DFT-r2SCAN predicts that BaAuIn3 (I4mm) has a (ρλ)_c of 22.01 10⁻¹⁶ Ω m².

DFT-r2SCAN gives Ga6P3NSb2 (Cm) an E_f of -0.25 eV/atom.

r2SCANh predicts that Cs₂TlVSe₄ (No. 121) has a calculated band gap E_g of 2.50 eV.

DFT-PBEsol predicts that Ba2AuAs (R-3m) has a softest optical mode frequency at q = 0 (negative if unstable) of 57.46 cm^-1.

r2SCAN+D3(BJ)-ATM gives ordered Cs₀.₅Rb₀.₅LiZnO₂ (No. 21) (uniaxial [001] strain of -2%) a total (electronic + ionic) dielectric constant of 11.7.

DFT-r2SCAN gives Ti4Cr4C3N (I4mm) a density of states within about 0.4 eV of the Fermi energy of 0.386 states/eV per atom.

DFT-PBEsol gives YRhTe (No. 216) (biaxial ε_∥ = -0.8%, (111) plane) a calculated minimum vertical band gap of 0.364 eV.

r2SCAN0 gives KCuS (Cmcm) a calculated band gap E_g of 2.51 eV.

HSE06+D3(BJ) gives Ga₃Al₃TeSe₂S₃ (No. 157) (biaxial ε_∥ = +1%, (0001) plane) a calculated minimum vertical band gap of 2.192 eV, a strain energy E_s of 1.812 meV per atom and a direction-averaged in-plane stress σ_ip (positive for tension) of 1.234 GPa.

DFT-HSE06 predicts that Ta₃Co (No. 123) has a K_0 of 221 GPa.

PET-OMat-S (machine-learned potential) predicts that Ta₅Cr (No. 12) (uniaxial [001] strain of +2%, laterally clamped) has a strain energy E_s of 5.147 meV per atom and a uniaxial stress (tension positive) of 4.743 GPa.

DFT-r2SCAN predicts that Hf3Mo (Immm) has a density of 12.86 g cm⁻³, an average nearest-neighbor distance of 2.793 angstrom, a cell length a of 3.395 angstrom, a cell length b of 4.860 angstrom, a lattice constant c of 9.885 angstrom and an average distance from the Hf site to its 14 nearest neighbors of 3.200 angstrom.

DFT-PBEsol predicts that WPd₃ (No. 194) (in the unit cell of WRh₃) has a calculated band gap E_g of 0.00 eV.

PET-OMAD-S (machine-learned potential) gives TiAg₂In (No. 216) a softest optical mode frequency at q = 0 (negative if unstable) of 123.8 cm^-1.

DFT-HSE06 gives ordered Mg₀.₈Zn₀.₂Se (No. 160) a K_0 of 51 GPa.

DFT (LDA) predicts that NbW₃ (No. 71) has an E_f of -0.07 eV/atom.

SG4 gives Hf₂TiInC (No. 123) (remark: without LO-TO splitting) a top zone-centre optical mode of 629 cm^-1.

r2SCAN+D3(BJ) predicts that HfZrS3Se (Pm) (remark: doubtful) has a conduction-band effective mass of 0.64 m_e.

mBEEF gives Mo₃Pd (No. 223) an E_f of 0.08 eV/atom.

DFT-PBEsol gives FrCsPb₂F₆ (No. 225) (biaxial ε_∥ = -0.8%, (111) plane) a volume of 22.3 Å³/atom.

PET-MAD-S 1.6+D3(BJ) (machine-learned potential) gives ordered CdSe₀.₅S₀.₅ (No. 156) (m/n superlattice, m = 3, n = 3) (remark: doubtful: the k-mesh, or the interpolation on it, may be too coarse) a κ_l,avg (300 K) of 4.479 W m-1 K-1, a c-axis lattice thermal conductivity at room temperature of 4.072 W m-1 K-1 and a κ_l,avg (300 K, no isotope scattering) of 4.595 W m-1 K-1.

SCAN+rVV10 gives In2S2BrI (Cm) an E_f of -0.84 eV/atom.

DD-PBE0+SOC gives ordered CsNa₀.₅Li₀.₅Te₀.₂₅Se₀.₇₅ (No. 42) a calculated band gap E_g of 3.58 eV.

MACE-MPA-0 (machine-learned potential) gives Co₂NiSi₃P₆ (No. 5) an E_f of -0.25 eV/atom.